Within r²SCAN+D3(BJ), Te2Se (R3m) (-3% biaxial (0001) strain at constant perpendicular cell length) is found to have a mean nearest-neighbour distance of 2.870 Å, a minimum first-shell distance around Te of 2.817 Å and a longest Te–neighbour distance in the first coordination sphere of 2.976 Å.
In5Ga2P5As2 (R3m) (+1.5% biaxial (0001) strain at constant perpendicular cell length) was studied in HSE06 hybrid DFT, where its mean nearest-neighbour distance equals 2.509 Å, its minimum first-shell distance around As equals 2.541 Å and its longest As–neighbour distance in the first coordination sphere equals 2.660 Å.
BaFeAsO6 (P312) (at the lattice parameters of BaRuAsO6) was studied in r2SCAN meta-GGA, where its mean nearest-neighbour distance equals 1.959 Å and its average nearest-neighbor distance at the 6-coordinate Fe site equals 1.884 Å.
Within HSE06 hybrid DFT, PbWO4 (I41/a) (on the lattice of CaWO4) is found to have a mean nearest-neighbour distance of 1.890 Å and an average nearest-neighbor distance at the 8-coordinate Pb site of 2.493 Å.
ordered Sr0.5Ca0.5O (R-3m) (-4.5% biaxial (11-20) strain at constant perpendicular cell length) was studied in r2SCAN meta-GGA, where its mean nearest-neighbour distance equals 2.355 Å, its minimum first-shell distance around Ca equals 2.326 Å and its longest Ca–neighbour distance in the first coordination sphere equals 2.396 Å.
Within r2SCAN meta-GGA, CrC2 (P6/mmm) (on the lattice of CrB2) is found to have a mean nearest-neighbour distance of 1.914 Å and an average nearest-neighbor distance at the 3-coordinate C site of 1.721 Å.
ZnGeO3 (R-3) (at the lattice parameters of ZnSnO3) was studied in r2SCAN meta-GGA, where its mean nearest-neighbour distance equals 1.984 Å and its average nearest-neighbor distance at the 6-coordinate Ge site equals 1.976 Å.
ordered GaP0.25As0.75 (P-4m2) (at the lattice parameters of Al4PAs3) was studied in r2SCAN meta-GGA, where its mean nearest-neighbour distance equals 2.428 Å and its average nearest-neighbor distance at the 4-coordinate Ga site equals 2.436 Å.
ordered In0.5Al0.5P0.5As0.5 (P-4m2) (at the lattice parameters of InAlPSb) was studied in r2SCAN meta-GGA, where its mean nearest-neighbour distance equals 2.578 Å and its average nearest-neighbor distance at the 4-coordinate As site equals 2.637 Å.
Within r2SCAN meta-GGA, Ga6PAs2Sb3 (P3m1) (on the lattice of In6PAs2Sb3) is found to have a mean nearest-neighbour distance of 2.657 Å and an average nearest-neighbor distance at the 4-coordinate Ga site of 2.731 Å.
MgTiF6 (Fm-3m) (on the lattice of MgZrF6) was studied in r2SCAN meta-GGA, where its mean nearest-neighbour distance equals 1.923 Å and its average nearest-neighbor distance at the 6-coordinate Ti site equals 1.899 Å.
Ag3AuSe2 (R32) (under uniaxial strain of +2% in the [11-20] direction, other dimensions fixed) was studied in r2SCAN meta-GGA, where its mean nearest-neighbour distance equals 2.650 Å, its minimum first-shell distance around Au equals 2.476 Å and its longest Au–neighbour distance in the first coordination sphere equals 2.476 Å.
Within r2SCAN meta-GGA, ordered ZnSn0.5Si0.5N2 (I-4) (+2% biaxial (001) strain at constant perpendicular cell length) is found to have a mean nearest-neighbour distance of 1.889 Å, a minimum first-shell distance around Si of 1.772 Å and a longest Si–neighbour distance in the first coordination sphere of 1.772 Å.
Pb2Ti3O8 (C2/m) (+1.5% biaxial (010) strain at constant perpendicular cell length) was studied in r2SCAN meta-GGA, where its mean nearest-neighbour distance equals 2.005 Å, its minimum first-shell distance around Pb equals 2.285 Å and its longest Pb–neighbour distance in the first coordination sphere equals 2.351 Å.
Within r2SCAN meta-GGA, CaCu3B (P4mm) (on the lattice of CaPd3B) is found to have a mean nearest-neighbour distance of 2.314 Å and a mean first-shell distance ⟨R⟩ for the Cu site of 2.135 Å.
magnesite (MgCO3) (+1.5% biaxial (0001) strain at constant perpendicular cell length) was studied in DFT (PBEsol), where its mean nearest-neighbour distance equals 1.462 Å, its minimum first-shell distance around O equals 1.296 Å and its longest O–neighbour distance in the first coordination sphere equals 1.296 Å.